Computed values

Q: What does r2SCAN+rVV10 give for Ba6PI3Br2 [#12]?
A: The calculated band gap is 0.00 eV.

Q: What does DFT-r2SCAN give for Ba2NiPd3Sn4 [P-4m2]?
A: The plasma frequency is 4.20 eV, the rms Fermi velocity is 5.39 ×10⁵ m/s, the resistivity times mean free path is 16.0 ×10⁻¹⁶ Ω m², the lowest plasma frequency is 2.82 eV, the highest plasma frequency is 4.74 eV and the resistivity times mean free path along best axis is 12.3 ×10⁻¹⁶ Ω m².